r2SCAN run on NTa3Zr3 (100) (Fd-3m), terminated by 4 Zr over Zr finished: vacuum work function = 3.55 eV
r²SCAN with HSE06 band edges run on Ca2O4Zr (Pbam) (remark: only lower bounds) finished: Fermi-level limit for hole doping measured upward from the top of the valence band = 1.57 eV, n-type doping limit below the CBM = 0.33 eV
r²SCAN+rVV10 run on Ba7SrPd3 (Cm), (11-1) surface, ending in Sr over Ba finished: vacuum work function = 2.46 eV
r2SCAN run on LaAuAl (Pnma), (100) surface, ending in La over Al finished: outward displacement of the outermost La atoms relative to the slab centre = -0.25 angstrom
r²SCAN+rVV10 with HSE06 band edges run on MgCd3Te4 (Amm2), Mg on Cd's site, site 4e at 0.5 0.25 0.25, in the growth that favours it most finished: energy of formation for net charge 0 with the electron chemical potential at the VBM = 0.00 eV
r2SCAN run on wurtzite zinc oxide (P63mc), aluminum–vacancy pair moving on the zinc sublattice, q = -1 finished: 2D migration barrier in the (0 0 1) plane = 1.81 eV, energy of the highest saddle point for an impurity jump = 1.81 eV, E_m (3D, upper bound) = 2.30 eV
HSE06 run on α-quartz silica (P3221), As(Si)-C(O) associate (remark: As_Si–C_O(-3) has rearranged away from the named sites; the host may rearrange around As_Si–C_O(-3); As_Si–C_O(-3) may not be converged; As_Si–C_O can rearrange into a lower defect; shallow levels aren't counted) finished: lowest stable charge state q_min = -3 e
HSE06 run on zinc-blende ZnS (F-43m), Al on Zn's site next to Cl on S's site (remark: the host may rearrange around Al_Zn–Cl_S(0)) finished: association energy (isolated defects minus complex) for Fermi energy at the conduction band edge = 0.69 eV, association energy (isolated defects minus complex) for neutral pair from neutral constituents = 0.69 eV
HSE06 run on magnesium amidoborane monoammoniate (100) (P21/c), terminated by half a layer of H over half a layer of H, N, half a layer of H and B, from the bulk band edges finished: VBM depth below vacuum = 5.95 eV
r²SCAN with HSE06 band edges run on Pt2Se3Tl (P-3m1), N(Se), in the growth environment that most promotes this defect finished: energy of formation for net charge +1 with the electron chemical potential at the VBM = 3.38 eV, energy of formation for net charge 0 with the electron chemical potential at the VBM = 3.27 eV, energy of formation for net charge -1 with the electron chemical potential at the VBM = 4.07 eV
r2SCAN run on YMgGa (P-62m), (10-10) surface, ending in Ga over Y and, on the other side, ending in Mg over YMgGa finished: averaged surface energy E_surf = 1.37 J m-2, average tensile surface stress (τ_11 + τ_22)/2 = 0.8 N/m
HSE06 run on tetragonal scheelite lutetium niobate, N(O) (remark: further charges may be stable) finished: (3+/2+) level relative to the valence band maximum = 1.02 eV, (3+/2+) level's depth below the conduction band minimum = 4.33 eV, (2+/1-) level relative to the valence band maximum = 1.98 eV, (2+/1-) level's depth below the conduction band minimum = 3.37 eV